{"formula": "ordered PtGe0.5Si0.5", "sg": "Pmn21, No. 31", "xc": "MACE-MPA-0 (machine-learned potential)", "bulk modulus K [GPa]": 171}
{"formula": "MnRu3", "sg": "P4/mmm, No. 123", "xc": "PET-OMat-S (machine-learned potential)", "bulk modulus K [GPa]": 122}
{"formula": "Cs3AgO", "sg": "P63/mmc, No. 194", "xc": "DFT (LDA)", "bulk modulus K [GPa]": 13}
{"formula": "ordered Si0.5Ge0.5", "sg": "Pmma, No. 51", "xc": "GFN1-xTB (tight binding)", "bulk modulus K [GPa]": 77}
{"formula": "ordered LiI0.5Br0.5", "sg": "P4/mmm, No. 123", "xc": "DFT (r2SCAN)", "bulk modulus K [GPa]": 24}
{"formula": "GeSi2", "sg": "Imma", "xc": "GFN1-xTB (tight binding)", "bulk modulus K [GPa]": 81}
{"formula": "FeCrB7C", "sg": "Pm, No. 6", "xc": "MACE-MPA-0 (machine-learned potential)", "bulk modulus K [GPa]": 246}
{"formula": "Ta3W4Ag", "sg": "Pm", "xc": "SevenNet-0 (machine-learned potential)", "bulk modulus K [GPa]": 243}